DFT results

Q: What does r2SCAN meta-GGA give for Be₅Hg₂Mg₃F₂₀ in Fddd, no. 70?
A: The bulk modulus is 93 GPa.

Q: What does r2SCAN meta-GGA give for Zn4B6O12S in I-43m?
A: The density is 4.13 g/cm³, the energy above competing phases is -28 meV/atom and the cohesive energy is 5.74 eV/atom.